At the r2SCAN+rVV10 level, a bilayer of MoSSe (S-Mo-Se from the bottom) on MoSSe (Se-Mo-S from the bottom) sliding from AbA BcB to AbA CaC stacking (at +4% biaxial strain, sites lettered from the bottom, anions in capitals) (remark: not checked against measurements) shows a sliding energy barrier per unit area of 1.851 meV/Å², a maximum interfacial shear stress between the sliding layers of 482 MPa, a C11 component of the monolayer's 2D stiffness tensor of 99.2 N/m and a C12 component of the monolayer's 2D stiffness tensor of 24.8 N/m.